Simulation summary

[RPBE-D3//r2SCAN+rVV10] EtSH adsorbed on dried amorphous SiO2, with strained, exposed Si and 1.4 free OH per nm², molecularly adsorbed at 0.69 per nm² (remark: the same calculation in r2SCAN+rVV10 missed its lab check; one small patch, and a learned potential made the glass; the surface is metastable, as it has a lower form; at best metastable, as a reacted form is lower in r2SCAN+rVV10): adsorption energy (negative if bound) = -0.93 eV